DFT results

formula	space group	system	method	remark	result	lab value
rhombohedral BaSiO₃	R3̄m, No. 166	-1.5% biaxial strain parallel to (0001)	r2SCAN meta-GGA	-	volume per atom 11.5 Å³ per atom	-
triclinic KIBr₆	P1̄, No. 2	-	RS-DDH	-	calculated direct band gap 3.422 eV	-
tetragonal Co-Ni compound CoNi₃	I4/mmm, No. 139	in the PtNi₃ lattice	PET-OMat-S (machine-learned potential)	-	c44 87.61 GPa; ν_H 0.266	-
tetragonal ordered In₀.₅Ga₀.₅Sb	P4/mmm, No. 123	uniaxial [110] strain of +3%	DFT-LDA	-	volume per atom 25.7 Å³ per atom	-
tetragonal HfFeIr₂Co₂Ga₂	P4̄m2, No. 115	-	mBEEF	-	magnetic moment 0.74 μB/atom	-
triclinic magnesium zinc cadmium oxide (Mg₂ZnCdO₄)	P1, No. 1	Cm ordered phase	SevenNet-0 (machine-learned potential)	-	energy relative to the C2/m ordering 0.313 meV per atom	-
triclinic InSeCl₇	P1, No. 1	external pressure of 1 GPa	MACE-MPA-0+D3(BJ) (machine-learned potential)	-	volume per atom 27.2 Å³ per atom	-
triclinic Pd-Au-Ag-Hg compound Pd₂Au₅AgHg	P1, No. 1	-	r2SCAN-L	-	near-Fermi-level density of states (DOS, window half-width ≈ 0.4 eV) 0.331 states/eV per atom	-
rhombohedral hafnium carbide (Hf₄C₃)	R3̄m, No. 166	-	r2SCAN meta-GGA	-	K_0 183 GPa	-
L12-ordered Fe₃Pt	-	uniaxial [110] strain of +1.5%	optB88-vdW	-	mean carrier speed at the Fermi energy 3.024 10⁵ m/s; spin polarisation in the vicinity of the Fermi level -56.71 %; largest local spin magnetic moment μ_spin 2.702 Bohr magnetons	unstrained Fe3Pt (Cu3Au type, Pm-3m): ordered moment 2.7 μB (for Fe, 4.2 K, atomically ordered)
cubic Ti-Ni-Au compound TiNi₄Au	F4̄3m, No. 216	-	GGA-PBEsol	-	volume per atom 12.1 Å³ per atom	-
orthorhombic calcium nickel silicide (CaNiSi₂)	Cmcm, No. 63	-	HSE06 hybrid DFT	-	K_0 101 GPa	-
hexagonal manganese zinc carbide (Mn₃ZnC₂)	P6₃/mmc, No. 194	FM	rMS-RPBEl	-	near-Fermi-level density of states (DOS, window half-width ≈ 0.4 eV) 0.474 states/eV per atom; spin polarisation in the vicinity of the Fermi level -25.76 %; largest local spin magnetic moment μ_spin 2.297 Bohr magnetons	-
monoclinic BaSeP₂O₈	C2/m, No. 12	-1.5% biaxial strain parallel to (001)	HSE06 hybrid DFT	-	a 8.041 Å; lattice parameter b 5.149 Å; c 7.976 Å; ρ 4.102 g/cm3; average nearest-neighbor distance 1.665 Å; shortest P–neighbor distance in the first coordination shell 1.506 Å	-
rhombohedral strontium cobalt germanide (Sr₂CoGe)	R3m, No. 160	uniaxial [0001] strain of +1%	HSE06 hybrid DFT	-	near-Fermi-level density of states (DOS, window half-width ≈ 0.2 eV) 0.788 states/eV per atom	-
β-brass (CuZn)	Pm3̄m, No. 221	-1.5% biaxial strain parallel to (111)	GGA-PBEsol	without LO-TO splitting	highest Γ-point phonon frequency 228 cm⁻¹	-
monoclinic strontium magnesium titanium oxide (SrMg₂Ti₂O₇)	Cm, No. 8	Cm atomic arrangement with 50% mixed pairs	r2SCAN meta-GGA	-	ΔH_f -3.20 eV/atom	-
rhombohedral cobalt iron nickel sulfide (Co₂FeNiS₆)	R3, No. 146	uniaxial [0001] strain of +1.5%	GGA-PBEsol	-	near-Fermi-level density of states (DOS, window half-width ≈ 0.2 eV) 0.434 states/eV per atom; energy relative to the unstrained structure 1.009 meV per atom; uniaxial stress (+ tensile, − compressive) 1.750 GPa	-
rhombohedral HfTiCSi	R3m, No. 160	-	r2SCAN meta-GGA	-	near-Fermi-level density of states (DOS, window half-width ≈ 0.2 eV) 0.394 states/eV per atom; mean carrier speed at the Fermi energy 5.024 10⁵ m/s	-
orthorhombic Na₃SbTe₄	Cmmm, No. 65	-	r2SCAN-L	-	calculated band gap E_g 0.00 eV	-
rhombohedral titanium cobalt nickel silicide (Ti₂CoNiSi₂)	R3m, No. 160	(0001) plane strained biaxially by +3%, remaining dimensions unchanged	r2SCAN+rVV10	doubtful: the average over energy may be far from the value at the Fermi level itself, and can even change the other way	near-Fermi-level density of states (DOS, window half-width ≈ 0.2 eV) 0.671 states/eV per atom	-
orthorhombic C₂H₃P	Cmc2₁, No. 36	external pressure of 4.5 GPa	vdW-DF-C09	without LO-TO splitting	highest Γ-point phonon frequency 2875 cm⁻¹	-
monoclinic C₅H₁₃Cl₃N₂Mg	P2₁, No. 4	-	rVV10	doubtful	hole effective mass (harmonic mean over directions) 5.187 m₀	-
cubic potassium vanadium chloride (KVCl₆)	F4̄3m, No. 216	uniaxial [111] strain of -2%	GGA-PBEsol	doubtful	m_e* 1.50 m₀	-